Computed values

3C-carborundum, O–C defect pair (O<sub>C</sub>–C<sub>Si</sub>), 3C polytype, charge +1, spin 1/2, about C3v symmetry, nucleus: Si with 4 C at 1.87 to 1.94 Å, 3.05 Å from the atom with the most spin, mean of 6 alike by HSE → atomic spin population (Voronoi partitioning) 0.019 electrons, spin-up minus spin-down s occupation in the atom's PAW sphere 0.002 electrons, site-projected net spin of p character (PAW sphere) 0.006 electrons, d-orbital spin population in the atom's PAW sphere 0.002 electrons
Si<sub>2</sub>Cl<sub>6</sub>* → 2 SiCl<sub>3</sub>* at the Si-terminated Mo<sub>3</sub>Si(110) surface covered beforehand by 3.0 PF<sub>3</sub> per square nanometre, simulation cell of 1.35 nm² in the surface plane by rev-vdW-DF2 (remark: this method missed its lab check on clean surfaces' barriers; the layer rearranges into a higher form than its reference, and a lower one may exist; only an estimate, as no saddle converged; it binds differently on the clean surface; the clean surface's value is doubtful) → coverage-induced shift of the transition-state energy from its clean-surface value, both relative to the gas phase 0.61 eV
amorphous Al2O3 on amorphous InGaZn4O7, O atom (bonded to 1 H at 0.97 Å, 2 Al at 1.90 to 1.92 Å and 1 Zn at 2.22 Å; bonded to the added H; 0.4 Å into the amorphous Al2O3 from the interface) at N on O's site with added H (charge +5; spin moment 1 μB; 1.1 Å into the amorphous InGaZn4O7 from the interface) in a stack by HSE (remark: one small model of the interface; includes a wider rearrangement of the stack; atoms move off their sites) → IAO partial charge on O in the ground state -0.84 e
zinc-doped GaAlAs<sub>2</sub> (P-4m2) with [Zn_Ga] = 1.4×10²¹ cm⁻³ (12.5% of that sublattice), ordered alloy phase, periodic dopants in the neutral charge state, undoped r2SCAN lattice vectors, spin-orbit effects omitted by HSE06 on r2SCAN geometries (remark: this method missed its lab check) → computed ΔE<sub>g</sub> (undoped host, same hole density, jellium background) -0.009 eV, shift of the absorption edge to higher energy in the dopant-free host with the same number of holes in jellium 0.376 eV, optical mass m<sub>opt</sub> with the acceptors replaced by host atoms and jellium at the same hole count 0.494 m₀, unscreened plasma energy of the undoped host at the same hole concentration with a jellium background 1.95 eV
V_As–Cl complex near the Al<sub>2</sub>O<sub>3</sub>/cation-terminated In<sub>0.5</sub>Ga<sub>0.5</sub>As(001) interface, 2.0 Å into In<sub>0.5</sub>Ga<sub>0.5</sub>As from interface 1 (cation-terminated top (001) face of In<sub>0.5</sub>Ga<sub>0.5</sub>As, in contact with Al<sub>2</sub>O<sub>3</sub>) by HISS (remark: one site in one model; includes a wider rearrangement of the stack; not checked against measurements) → reaction energy ΔE of passivation by atom exchange with Cl<sub>2</sub> molecules, for a Fermi level in the middle of the In<sub>0.5</sub>Ga<sub>0.5</sub>As band gap (ΔE < 0 if exothermic) -2.16 eV, passivation reaction energy (negative if exothermic) from HCl, releasing 1/2 H<sub>2</sub>, Fermi level at mid-gap of In<sub>0.5</sub>Ga<sub>0.5</sub>As -1.14 eV
tausonite (strontium titanium oxide), vanadium replacing Sr, chemical potentials referenced to the elemental phases by HSE (remark: a hybrid suits this metal reservoir poorly; not checked against measurements) → energy of defect formation with the Fermi level at the gap centre 1.37 eV, thermodynamically stable charge state at E<sub>F</sub> = E<sub>VBM</sub> + E<sub>g</sub>/2 2 e, ΔE<sub>f</sub>(q = +3) with the Fermi energy at the VBM -3.43 eV, ΔE<sub>f</sub>(q = +2) with the Fermi energy at the VBM -1.96 eV, ΔE<sub>f</sub>(q = +1) with the Fermi energy at the VBM -0.15 eV, ΔE<sub>f</sub>(q = 0) with the Fermi energy at the VBM 2.69 eV
ZnTe (F-43m) with Cl on 6.25% of the Te sites (1.1×10²¹ cm⁻³), periodic array of neutral dopants, at the undoped r2SCAN+rVV10 lattice, no spin-orbit coupling by LAK on r2SCAN geometries (remark: not checked against measurements) → host-core-aligned shift of the valence band maximum (VBM) with doping -0.140 eV, retained spectral weight at the valence band maximum (VBM) 91 %, Cl character of the VBM 0.9 %, dopant-induced CB edge shift (host-core reference) -0.440 eV, spectral weight retained by the conduction band edge 79 %, chlorine character of the conduction band edge 4.3 %
indium gallium oxide (amorphous, 2 In per 1 Ga), O atom (bonded to 3 In and 1 Ga; 2.43 Å from the defect) at an O vacancy holding one H (charge -1; as H on metal; the missing O was bonded to 2 In and 1 Ga; nearest metals Ga at 1.9 Å, In at 2.2 Å, In at 2.3 Å, In at 3.0 Å and In at 3.6 Å) by HSE06 on r2SCAN geometries (remark: such values missed their lab check; a learned potential made the glass; it may ionize in a larger cell; metals trap two of the electrons, and in HSE06 such forms are almost never as stable as charge +1; includes a lasting rearrangement of the glass) → nuclear quadrupole coupling constant C_Q of ¹⁷O -1.80 MHz
gallium zinc oxide (amorphous, 1 Ga per 5 Zn), O atom (neighbours Ga at 1.80 Å (which has 4 O), Zn at 1.89 Å (4 O), Zn at 1.90 Å (4 O)), quenched, defect-free, sample ID 3 by HSE06 ΔSCF on r2SCAN geometries (remark: not checked against measurements; a learned potential made the glass) → O 1s chemical shift in binding energy, referenced to the average of all O sites in the defect-free film -0.17 eV
Ir(111) (clean surface), ordered monolayer of the thiol C11H24OS (R-SH → RS* + ½ H2, R = 11-hydroxyundecyl), packing density 3.93 molecules/nm², 1 per supercell by optB88-vdW on rev-vdW-DF2 geometries (remark: this kind of calculation missed its lab check; such changes were mostly too negative; noisy by about 0.05 eV) → work-function modification Δϕ due to the coating -2.17 eV
amorphous Ga-Zn oxide (Ga:Zn = 2:1), O atom (bonded to 3 Ga and 1 Zn; 3.11 Å from the defect) at an O vacancy holding two H (charge +2; as one H on metal and a hydroxyl; the missing O was bonded to 2 Ga and 1 Zn; nearest metals Ga at 1.7 Å, Zn at 2.0 Å, Ga at 2.5 Å, Zn at 2.9 Å and Ga at 3.1 Å) by r²SCAN (remark: not checked against measurements; a learned potential made the glass; includes a lasting rearrangement of the glass; without the cell's charged background, about 0.2 eV higher per unit of positive charge; with the core hole its sign may differ) → initial-state O 1s core-level binding energy shift relative to the O average in the defect-free film -0.20 eV, ΔE<sub>B</sub>(O 1s, initial state) with respect to the same site in the defect-free cell -0.12 eV
(10-10) surface of AlN with one NH<sub>2</sub> group bound to each outermost aluminum atom and one hydrogen atom to each outermost nitrogen atom, N atom (bonded to 2 C and Hf; accepting an H bond from N; one of 3 alike) of intact adsorbed Hf(NMe2)4, adsorbed at a surface density of 1.08 × 10¹⁴ per cm² by r2SCAN+rVV10 → minimum bond distance r<sub>min</sub>(N–C) 1.44 Å, longest N–C bond length 1.45 Å, N-Hf bond distance 2.06 Å, d(H···A) of the H-bond accepted from N 2.21 Å, perpendicular height above the outermost heavy atom of the adsorbate-free substrate 2.6 Å
gold (Au) (space group Fm-3m), bound vacancy–fluorine pair by PBEsol on rescaled r2SCAN geometries (remark: not checked against measurements; it has a very soft mode at the vacancy, so its vibrations are rough) → log10 of the vacancy concentration per host atom required to trap 50% of the F at 100 °C -25.2, log10 of the vacancy concentration per host atom required to trap 50% of the F at 400 °C -14.6, log10 of the vacancy concentration per host atom required to trap 50% of the F at 800 °C -9.7
amorphous InGaZnO<sub>4</sub> generated with a cooling rate of 270 K/ps, Ga atom (bonded to 5 O; 3.99 Å from the defect) at an O vacancy with one H 2.1 Å away (charge -1; as H on metal; the missing O was bonded to 1 Ga and 3 Zn; the metals nearest to the vacant site are Ga at 1.7 Å, Zn at 1.8 Å, Zn at 2.0 Å, Zn at 2.6 Å and Zn at 2.7 Å) by r²SCAN (remark: such values missed their lab check; a learned potential made the glass; it may ionize in a larger cell; metals trap two of the electrons, and in HSE06 such forms are almost never as stable as charge +1; includes a lasting rearrangement of the glass) → NQCC C_Q for Ga-71 14.8 MHz, EFG asymmetry parameter η 0.87
Al–amidinate bond cleavage in Al(CH<sub>3</sub>CH(CH<sub>2</sub>)CH<sub>3</sub>)(Me-amd)* yielding Al(CH<sub>3</sub>CH(CH<sub>2</sub>)CH<sub>3</sub>)* + Me-amd* on RuAl(110) with Al/Ru termination, Me-amd: N,N'-dimethylacetamidinate by harmonic transition-state theory on r2SCAN+rVV10//rev-vdW-DF2 (remark: the same calculation in rev-vdW-DF2 missed its lab check on barriers; the slab's lower magnetic state isn't used) → 200 °C forward rate constant, log10(k/s⁻¹) 9.0, 300 °C forward rate constant, log10(k/s⁻¹) 9.5, 400 °C forward rate constant, log10(k/s⁻¹) 9.9, log10 k<sub>b</sub> (s⁻¹ per site, unit coverages) at 300 °C 11.1
ordered GeSe<sub>0.25</sub>S<sub>0.75</sub> (space group P-1), Rh replacing Ge, ordered alloy, Wyckoff position 2i with 2 S and 1 Se neighbors at an average distance of 2.48 Å by HSE (remark: a lower state may be missing) → zero-phonon line energy E<sub>ZPL</sub> for capture of a hole by the defect with charge -1 0.82 eV, Franck–Condon shift for hole capture at charge -1 0.42 eV, average phonon energy for hole capture in charge state -1 18 meV, lower-bound Huang-Rhys factor for capture of a hole by the defect with charge -1 23.2, classical barrier for nonradiative hole capture in charge state -1 0.10 eV, vertical emission energy for radiative hole capture by the -1 state 0.40 eV
aluminium (Al) (space group Fm-3m), atomic hydrogen adsorbed on the (111) surface, unreconstructed stepped (332) surface with 13.1 Å wide terraces separated by close-packed, {111}-microfaceted B steps, one H every 8.5 Å along the step direction by r2SCAN+rVV10 on rescaled PBEsol geometries (remark: this method missed its lab check) → terrace-to-step segregation energy (lowest-energy site on each, positive for enrichment at steps) 0.23 eV, shift in step-edge energy per unit length for terrace-to-step transfer of hydrogen -27 meV/Å, log₁₀(θ<sub>step</sub>/θ<sub>terrace</sub>) for the most favorable step and terrace sites in the dilute Boltzmann limit at 25 °C 3.9, log₁₀(θ<sub>step</sub>/θ<sub>terrace</sub>) for the most favorable step and terrace sites in the dilute Boltzmann limit at 200 °C 2.4, log₁₀(θ<sub>step</sub>/θ<sub>terrace</sub>) for the most favorable step and terrace sites in the dilute Boltzmann limit at 400 °C 1.7
Co (space group Fm-3m), C-O pair (interstitial C and interstitial O), 108-site supercell, 3.70 Å apart, sharing 1 host neighbour, C beside 6 Co, O beside 6 Co by r²SCAN (remark: not checked against measurements; r2SCAN overstates cobalt's moment) → binding energy (positive for attraction) -0.006 eV
bilayer of α-In2Se3-type In2S3 (fourfold side down) on α-In2Se3-type In2S3 (fourfold side up) midway between AcBbA BcCaB and AcBbA CaAbC stacking, P = 2 GPa along the layer normal, ABC notation starting at the bottom, uppercase for anion sites by rev-vdW-DF2 (remark: not checked against measurements; a layer's own planes slip at some shifts, so it may keep its form only by symmetry) → energy (enthalpy) relative to AcBbA BcCaB stacking 41.99 meV per unit cell, vdW gap d<sub>vdW</sub> (atomic plane to atomic plane) 2.806 Å
germanium (Ge), Co substitutional, at the measured lattice, charge 0, spin 1/2, about C3v symmetry, nucleus: Ge with 1 Co at 2.38 Å and 3 Ge at 2.44 to 2.47 Å, 2.38 Å from the atom with the most spin, mean of 3 alike by HSE (remark: may be spin-contaminated; the isotropic part lacks core polarization) → ⁷³Ge A-tensor principal component with the smallest absolute value -0.36 MHz, intermediate-magnitude principal value of the ⁷³Ge hyperfine tensor -0.94 MHz, ⁷³Ge principal hyperfine coupling constant (largest in magnitude) 23.6 MHz
Na<sub>2</sub>Si<sub>2</sub>O<sub>5</sub> in non-crystalline form, reaction Na-O + NH3 → Na-NH2 + H-O of one molecule with one Na-O bond, at a representative 2.24 Å Na–O bond, with the attacked Na coordinated by 5 O, and the leaving O by 1 Si and 3 Na at 86°, 116° and 120° to that bond by PBE0-D3(BJ) on r2SCAN+rVV10 geometries (remark: a learned potential made the glass; the attacked bond doesn't fully break; a higher saddle may lie on the way) → computed electronic gap of the cell at k = 0 in the transition state (TS) 4.86 eV
Ni at the Σ3 (110) twist grain boundary in bcc Mo, 1.19 solute atoms per nm² by RPBE (remark: the same calculation in r2SCAN missed its lab check) → segregation energy at the most stable site, relative to the most stable site in bulk Mo (negative = bound) -0.36 eV
rhombohedral barium titanium oxide, Rh replacing Ti by DD-RSH-CAM (remark: this charge state isn't settled) → Rh–O nearest-neighbour bond length for charge +5 1.86 Å, displacement of Rh from the lattice site in charge state +5 0.14 Å
the gas-phase dissociative ionization e⁻ + GeF(hmds) → GeF + hmds⁺ (rearranged) + 2 e⁻, hmds: bis(trimethylsilyl)amido by ωB97M-V//ωB97X-D3(BJ) (remark: not checked against measurements) → thermochemical onset at 0 K 9.60 eV